HISS predicts that V_O + N near the interface of a-Al2O3 on a-InGaZnO4 (a-InGaZnO4 side of interface 1, d = 2.4 Å) (remark: one site in one model; a nearby site is lower; a lower state of another sort isn't counted; a lower structure may be missing; includes a wider rearrangement of the stack; not checked against measurements) has a passivation reaction energy at the midgap Fermi level of amorphous InGaZnO4, chemical potential set by N2 molecules (negative if exothermic) of -1.50 eV and a DFT reaction energy of NH3 passivation with 3/2 H2 by-product, E_F at mid-gap in amorphous InGaZnO4 (negative values exothermic) of -0.28 eV.

DFT (r2SCAN) predicts that a regular C-C bond with added N near the interface of SiO2 on the polar faces of 4H-SiC (model 4) (depth 1.1 Å in the 4H-SiC, SiO2 on Si-face (0001), interface 1) (remark: one site in one model; the passivant doesn't stay bonded at the defect; the defect moves or rebonds away from this site; includes a wider rearrangement of the stack; not checked against measurements) has a ΔE_rxn of passivation by atom exchange with molecular N2 (< 0 if exothermic, mid-gap Fermi level in 4H-SiC) of 1.04 eV and a defect passivation reaction energy from NH3 evolving 3/2 H2, exothermic negative, E_F at midgap of 4H-SiC of 2.03 eV.